Relaxed structures from a DFT study of these cases:
- cleavage on the (100) plane of PtSi (Pnma); MnP-type structure, axes b < a < c, cut between atomic planes 0.81 Å apart, with Si outermost on both sides
- the (100) surface of PtSi (Pnma); MnP-type structure, axes b < a < c, cut between atomic planes 0.81 Å apart, with Si outermost on both sides

They can include metastable forms, forms that only their symmetry keeps from distorting, and reference structures, such as a clean host or a free molecule. Many lattices were held, and may come from another functional. Learned potentials proposed many of the starting structures, and made any amorphous part.

A slab (12 Pt and 12 Si atoms), relaxed in r2SCAN with the first 6 atoms held:
24
Lattice="3.6102 0 0 0 5.9517 0 0 0 29.3" pbc="T T F"
Si 2.708 2.484 12.823
Si 0.903 5.46 13.631
Pt 2.708 4.13 14.591
Pt 0.903 1.822 14.668
Si 2.708 0.492 15.629
Si 0.903 3.467 16.437
Pt 0.903 1.288 6.499
Si 2.708 2.628 6.982
Si 0.903 5.355 7.86
Pt 2.708 4.072 8.888
Pt 0.903 1.775 9.207
Si 2.708 0.404 9.916
Si 0.903 3.481 10.816
Pt 2.708 4.802 11.782
Pt 0.903 1.155 11.92
Pt 2.708 4.796 17.34
Pt 0.903 1.149 17.478
Si 2.708 2.471 18.444
Si 0.903 5.548 19.344
Pt 2.708 4.177 20.052
Pt 0.903 1.88 20.371
Si 2.708 0.597 21.399
Si 0.903 3.324 22.277
Pt 2.708 4.663 22.76

A slab (12 Pt and 12 Si atoms), relaxed in r2SCAN with the first 6 atoms held:
24
Lattice="3.6102 0 0 0 5.9517 0 0 0 30.1" pbc="T T F"
Pt 2.708 4.13 13.631
Pt 0.903 1.822 13.707
Si 2.708 0.492 14.668
Si 0.903 3.467 15.476
Pt 2.708 4.797 16.437
Pt 0.903 1.154 16.513
Si 2.708 1.927 6.55
Pt 0.903 1.588 8.142
Pt 2.708 3.742 8.26
Si 2.708 0.126 8.734
Si 0.903 3.429 9.791
Pt 0.903 1.227 10.95
Pt 2.708 4.867 10.869
Si 2.708 2.519 11.831
Si 0.903 5.469 12.654
Si 2.708 2.494 17.49
Si 0.903 5.495 18.313
Pt 2.708 4.203 19.194
Pt 0.903 1.891 19.275
Si 2.708 0.453 20.353
Si 0.903 3.102 21.41
Pt 0.903 0.767 21.884
Pt 2.708 4.564 22.001
Si 0.903 4.903 23.594

A slab (12 Pt and 12 Si atoms), relaxed in r2SCAN with the first 6 atoms held:
24
Lattice="3.6102 0 0 0 5.9517 0 0 0 29.3" pbc="T T F"
Si 2.709 2.483 12.822
Si 0.904 5.459 13.63
Pt 2.709 4.129 14.591
Pt 0.904 1.82 14.668
Si 2.709 0.49 15.628
Si 0.904 3.466 16.436
Si 0.904 1.775 6.746
Pt 2.709 0.271 7.279
Si 0.904 4.183 7.317
Pt 2.709 3.999 8.944
Pt 0.904 1.743 9.193
Si 2.709 0.324 9.806
Si 0.904 3.456 10.814
Pt 2.709 4.807 11.781
Pt 0.904 1.181 11.909
Pt 2.709 4.767 17.35
Pt 0.904 1.142 17.477
Si 2.709 2.493 18.445
Si 0.904 5.625 19.453
Pt 2.709 4.205 20.066
Pt 0.904 1.949 20.314
Si 2.709 1.766 21.942
Pt 0.904 5.678 21.979
Si 2.709 4.173 22.512

A slab (12 Pt and 12 Si atoms), relaxed in r2SCAN with the first 6 atoms held:
24
Lattice="3.6102 0 0 0 5.9517 0 0 0 30.1" pbc="T T F"
Pt 2.709 4.13 13.631
Pt 0.904 1.822 13.707
Si 2.709 0.492 14.668
Si 0.904 3.467 15.476
Pt 2.709 4.797 16.437
Pt 0.904 1.154 16.513
Si 2.709 3.097 7.224
Pt 0.904 4.762 7.556
Pt 0.904 1.752 8.222
Si 2.709 0.078 8.716
Si 0.904 3.552 9.805
Pt 2.709 4.824 10.79
Pt 0.904 1.202 10.968
Si 2.709 2.533 11.787
Si 0.904 5.471 12.671
Si 2.709 2.495 17.473
Si 0.904 5.509 18.357
Pt 2.709 4.178 19.176
Pt 0.904 1.848 19.355
Si 2.709 0.576 20.339
Si 0.904 3.054 21.428
Pt 2.709 4.728 21.922
Pt 2.709 1.786 22.589
Si 0.904 0.121 22.92

A slab (12 Pt and 12 Si atoms), relaxed in r2SCAN with the first 6 atoms held:
24
Lattice="3.6102 0 0 0 5.9517 0 0 0 28.5" pbc="T T F"
Pt 2.708 4.797 12.823
Pt 0.903 1.154 12.9
Si 2.708 2.484 13.861
Si 0.903 5.46 14.668
Pt 2.708 4.13 15.629
Pt 0.903 1.822 15.706
Si 0.911 3.468 6.315
Pt 2.715 4.783 7.137
Pt 0.911 1.285 7.339
Si 2.717 2.543 8.133
Si 0.918 5.419 8.94
Pt 2.728 4.057 10.02
Pt 0.923 1.76 10.147
Si 2.726 0.412 10.982
Si 0.906 3.451 11.853
Si 2.709 0.476 16.675
Si 0.908 3.388 17.546
Pt 2.713 4.736 18.381
Pt 0.91 1.081 18.509
Si 2.715 2.443 19.588
Si 0.913 5.52 20.396
Pt 2.718 4.262 21.189
Pt 0.915 1.808 21.392
Si 2.72 0.493 22.214
